DFT results

## NiPtRuIrSi4 in #46
PBEsol results
volume: 13.0 Å³ per atom